Calculated properties

According to r2SCAN+rVV10 with HSE06 band edges, the Fm-3m PbSe(100)/F-43m GaAs(110) interface has a band offset VBM(PbSe) − VBM(GaAs) of 0.263 eV and a band offset CBM(PbSe) − CBM(GaAs) of -0.732 eV. According to r2SCAN+rVV10 with HSE06 band edges, the Pna2_1 MgGeN2(010)/Fd-3m Si(110) interface has a band offset VBM(MgGeN2) − VBM(Si) of -2.18 eV and a band offset CBM(MgGeN2) − CBM(Si) of 0.872 eV.